Simulation summary

- HfAl [Cmcm], interstitial C next to a vacancy of Al, in a hole beside the vacant site: RPBE (remark: not checked against measurements) formation energy relative to that of off-center C on Al's site -0.36 eV